Simulation summary

Calculations on Na2FeO3 [Cmc21] with r2SCAN+U yield a volume of 13.7 Å³ per atom.
With DD-RSH-CAM with spin-orbit coupling, we obtain for TlInCl2 [No. 225] a calculated band gap of 2.33 eV.
Calculations on Gd2Pd2Pb [P4/mbm] with r2SCAN yield a largest atomic moment of 7.07 μB, a magnetisation of 0.00 T, a size of the spin polarisation at Fermi level of 0.0 % and a lead of parallel spins over the best other order of -3 meV per magnetic atom.
Calculations on Ba3SbI3 [No. 47] with r2SCAN+rVV10 yield a volume of 48.6 Å³ per atom.
Calculations on RbXeF5 [Cmcm] with r2SCAN yield a volume of 19.5 Å³ per atom.
Calculations on TaCo2Ni [Ama2] with r2SCAN yield a volume of 12.0 Å³ per atom.
With r2SCAN, we obtain for MgNi2RuB2 [No. 180] (non-spin-polarized) a volume of 10.6 Å³ per atom.
With r2SCAN, we obtain for Li2BaAs2 [No. 139] a density of 4.53 g/cm³, an energy above competing phases of -29 meV/atom and a cohesive energy of 3.22 eV/atom.
With r2SCAN, we obtain for MgHfS3 [Fddd] a volume of 21.2 Å³ per atom.
With PBE, we obtain for Np2AsTe [P4/mmm] a formation energy of -0.61 eV per atom.
With r2SCAN+U, we obtain for NaMn2O4 [No. 2] a net magnetic moment of 0.00 μB per atom.
Calculations on Ge2As2Te5 [No. 164] with r2SCAN+D4 yield a volume of 28.4 Å³ per atom.
With r2SCAN+U, we obtain for MnFeO3 [C2/c] a largest atomic moment of 3.84 μB, a magnetisation of 0.00 T and a lead of parallel spins over the best other order of -119 meV per magnetic atom.
Calculations on MnZnP [No. 129] with r2SCAN yield a calculated band gap of 0.00 eV.
With r2SCAN, we obtain for Fe7Co8Sb [Pm-3m] a formation energy of -0.14 eV per atom.
Calculations on CaSi2CN2 [No. 9] with r2SCAN yield a volume of 11.5 Å³ per atom.
Calculations on ReMnAl2 [P4mm] with r2SCAN yield a calculated band gap of 0.00 eV.
With r2SCAN, we obtain for PrPd2As2 [I4/mmm] a formation energy of -0.95 eV per atom.
With r2SCAN, we obtain for Sr2BiRuO6 [No. 12] a largest atomic moment of 1.60 μB, a magnetisation of 0.00 T and a lead of parallel spins over the best other order of -35 meV per magnetic atom.
With r2SCAN, we obtain for LiMnSe2 [No. 122] a density of 3.83 g/cm³, an energy above competing phases of 117 meV/atom, a cohesive energy of 3.37 eV/atom and a states at Fermi level of 0.37 per eV per atom.
Calculations on LiCuFe2Se4 [No. 42] with r2SCAN yield a formation energy of -0.56 eV per atom.
Calculations on Na3Fe5Mo2O10 [No. 2] with r2SCAN+U yield a formation energy of -1.69 eV per atom.
With r2SCAN, we obtain for LaSi2 [No. 65] a volume of 21.7 Å³ per atom.
Calculations on BaCa2FeTe4Br [No. 140] with PBE yield a net magnetic moment of 0.00 μB per atom.
Calculations on Ba2FeOsO6 [No. 12] with r2SCAN+U yield a net magnetic moment of 0.00 μB per atom.
With r2SCAN+rVV10, we obtain for GeC3F [No. 164] a density of 2.81 g/cm³, an energy above competing phases of 113 meV/atom, a cohesive energy of 6.17 eV/atom and a states at Fermi level of 0.06 per eV per atom.
With r2SCAN, we obtain for Ni3PdTe4 [P-3m1] a net magnetic moment of 0.00 μB per atom.
With r2SCAN+rVV10, we obtain for CrI2 [No. 12] a calculated band gap of 0.18 eV.
With r2SCAN, we obtain for Sc2CdC [No. 194] a density of 4.82 g/cm³, a cohesive energy of 4.71 eV/atom and a states at Fermi level of 0.54 per eV per atom.
Calculations on BaBe2As2 [I4/mcm] with r2SCAN yield a volume of 23.7 Å³ per atom.
With r2SCAN, we obtain for FeCr3S6 [No. 148] a density of 3.84 g/cm³, an energy above competing phases of 23 meV/atom and a cohesive energy of 4.19 eV/atom.
Calculations on Rb2FeI4 [P21/m] with r2SCAN+rVV10 yield a calculated band gap of 0.83 eV.